{"formula": "Au₄Cu(101) surface", "sg": "I4/mmm", "case": "t_film = 11.3 Å", "xc": "rev-vdW-DF2", "remark": "doubtful: it includes the strain energy of another functional's geometry", "γ_surf [J/m^2]": 1.34, "experimental value": "Cu0.2Au0.8 (alloy): mean surface energy 1.14 J/m² (1123 K)"}
{"formula": "Sr₄Pt₂Au(101̄1) surface", "sg": "R3̄m", "case": "t_film = 8.8 Å", "xc": "PET-OMAD-S (machine-learned potential)", "γ_surf [J/m^2]": 0.40}
{"formula": "MnFe3Ni", "sg": "R3m", "case": "(11-20) surface, 7.3 Å film", "xc": "PET-OMat-S (machine-learned potential)", "γ_surf [J/m^2]": 2.50}
{"formula": "Li₄CuNBr₂(100) surface", "sg": "Immm", "case": "t_film = 7.3 Å", "xc": "WC", "remark": "doubtful: it includes the strain energy of another functional's geometry", "γ_surf [J/m^2]": 0.87}
{"formula": "Zr₄TiZn₅(110) surface", "sg": "P4/mmm", "case": "t_film = 4.6 Å", "xc": "PET-OMAD-S (machine-learned potential)", "γ_surf [J/m^2]": 1.82}
{"formula": "vacancy-ordered double perovskite Rb₂ZrCl₆(111) surface", "sg": "Fm3̄m", "case": "t_film = 17.5 Å", "xc": "GGA-PBEsol", "γ_surf [J/m^2]": 0.06}
{"formula": "TaIrZn₂(110) surface", "sg": "F4̄3m", "case": "t_film = 13.1 Å", "xc": "r²SCAN+SOC", "remark": "doubtful: the cells may differ in a second way, such as a distortion that only some of them made, so their differences needn't come from the stated change", "γ_surf [J/m^2]": 2.01}
{"formula": "GaSn₂Sb(110) surface", "sg": "I4̄2d", "case": "t_film = 6.7 Å", "xc": "HSEsol", "remark": "doubtful: it includes the strain energy of another functional's geometry", "γ_surf [J/m^2]": 0.65}
{"formula": "SnGeTe₂(100) surface", "sg": "Fdd2", "case": "t_film = 10.8 Å", "xc": "MACE-MPA-0 (machine-learned potential)", "γ_surf [J/m^2]": 0.30}
{"formula": "Sr₂CoTcO₆(100) surface", "sg": "I4/m", "case": "t_film = 8.2 Å", "xc": "MACE-MPA-0 (machine-learned potential)", "remark": "not the ground state", "γ_surf [J/m^2]": 0.83}
{"formula": "YAuO2", "sg": "R-3m", "case": "(10-10) surface, 10.2 Å film", "xc": "r²SCAN", "γ_surf [J/m^2]": 1.90}
{"formula": "Ru₂CoAl₂(001) surface", "sg": "I4/mmm", "case": "t_film = 7.0 Å", "xc": "HISS", "remark": "doubtful: it includes the strain energy of another functional's geometry", "γ_surf [J/m^2]": 1.35}
{"formula": "Al₂B₂P₃Sb(112̄0) surface", "sg": "R3m", "case": "t_film = 9.1 Å", "xc": "r²SCAN", "γ_surf [J/m^2]": 0.84}
{"formula": "ZnAlAsSe(112̄0) surface", "sg": "R3m", "case": "t_film = 6.0 Å", "xc": "MACE-MPA-0 (machine-learned potential)", "γ_surf [J/m^2]": 0.51}
{"formula": "Tl₂PtCl₅Br(100) surface", "sg": "I4mm", "case": "t_film = 13.8 Å", "xc": "HSE", "γ_surf [J/m^2]": 0.07}
{"formula": "V5Cr4", "sg": "I4/mmm", "case": "(110) surface, 12.3 Å film", "xc": "HSE", "remark": "doubtful: it includes the strain energy of another functional's geometry", "γ_surf [J/m^2]": 3.12}
{"formula": "CePtSi(100) surface", "sg": "I4₁md", "case": "t_film = 4.1 Å", "xc": "GAM", "remark": "doubtful: it includes the strain energy of another functional's geometry", "γ_surf [J/m^2]": 1.14}
{"formula": "Ca₂Cu₃Ge(101̄0) surface", "sg": "P6₃/mmc", "case": "t_film = 9.2 Å", "xc": "r²SCAN", "γ_surf [J/m^2]": 0.86}
{"formula": "NdRu₂Ge₂(100) surface", "sg": "I4/mmm", "case": "t_film = 4.2 Å", "xc": "vdW-DF2", "remark": "doubtful: it includes the strain energy of another functional's geometry", "γ_surf [J/m^2]": 1.34}
{"formula": "CaMgSb₂(100) surface", "sg": "Pmmn", "case": "t_film = 10.9 Å", "xc": "PET-OMAD-S (machine-learned potential)", "γ_surf [J/m^2]": 0.75}
{"formula": "MnFe3CoNi", "sg": "P4mm", "case": "(110) surface, 3.5 Å film", "xc": "r²SCAN", "remark": "doubtful: it includes the strain energy of another functional's geometry", "γ_surf [J/m^2]": 1.82}
{"formula": "SrMgNiGa", "sg": "R3m", "case": "(11-20) surface, 4.2 Å film", "xc": "GGA-PBEsol", "γ_surf [J/m^2]": 0.89}
{"formula": "La₂IrPd(010) surface", "sg": "P2₁/m", "case": "t_film = 6.5 Å", "xc": "r²SCAN", "remark": "doubtful: it includes the strain energy of another functional's geometry", "γ_surf [J/m^2]": 1.14}
{"formula": "HfPd₄In₃(100) surface", "sg": "I4/mmm", "case": "t_film = 4.6 Å", "xc": "r²SCAN", "γ_surf [J/m^2]": 1.07}
{"formula": "YHfNi2Al4", "sg": "Amm2", "case": "(010) surface, 8.1 Å film", "xc": "PET-OMat-S (machine-learned potential)", "γ_surf [J/m^2]": 1.63}
{"formula": "CoNiSi₂(001) surface", "sg": "P2₁", "case": "t_film = 8.8 Å", "xc": "MACE-MPA-0 (machine-learned potential)", "γ_surf [J/m^2]": 1.46}
{"formula": "TiRh₂Al₃(110) surface", "sg": "P4/mmm", "case": "t_film = 8.3 Å", "xc": "SOGGA", "remark": "doubtful: it includes the strain energy of another functional's geometry", "γ_surf [J/m^2]": 2.16}
{"formula": "Au5Cu2", "sg": "C2/c", "case": "(001) surface, 3.6 Å film", "xc": "EAM (force field)", "γ_surf [J/m^2]": 1.95}
{"formula": "Pt₅Pd₄(010) surface", "sg": "Immm", "case": "t_film = 16.5 Å", "xc": "MACE-MPA-0 (machine-learned potential)", "γ_surf [J/m^2]": 1.96}
{"formula": "Nb₂Ir₂In(100) surface", "sg": "P4/mbm", "case": "t_film = 7.7 Å", "xc": "r²SCAN", "γ_surf [J/m^2]": 2.32}
{"formula": "HfTi₂SiO₈(100) surface", "sg": "Imm2", "case": "t_film = 9.6 Å", "xc": "r²SCAN", "γ_surf [J/m^2]": 0.97}
{"formula": "Cd3ZnS3Te", "sg": "P3m1", "case": "(11-20) surface, 10.3 Å film", "xc": "r²SCAN+SOC", "remark": "doubtful: it includes the strain energy of another functional's geometry", "γ_surf [J/m^2]": 0.21}